First-principles data

According to PBEsol, Co₂NiSi₂ in R3m has a bulk modulus of 223 GPa.
At the PET-MAD-S 1.6 (machine-learned potential) level, dicalcium germanate in I4/mmm (at 16 GPa) shows a bulk modulus of 218 GPa.
According to r²SCAN, CoNi₄Cu₂ in C2/m has a bulk modulus of 200 GPa.
According to PET-OMat-S (machine-learned potential), FeCo₃Si₂ in Cm (Cm chemical order, 38% hetero-pairs) has a bulk modulus of 200 GPa.
According to r²SCAN, Pt₂Ni in Cmcm (in the unit cell of Ir₂Ni) has a bulk modulus of 334 GPa.
At the r²SCAN level, HfV₄Mo in Cmmm shows a bulk modulus of 176 GPa.
According to PBEsol, Nb₃ZnIn₂ in P4/mmm has a bulk modulus of 150 GPa.
At the SevenNet-0 (machine-learned potential) level, Rb₂TeO₂F₄ in I4/m shows a bulk modulus of 11 GPa.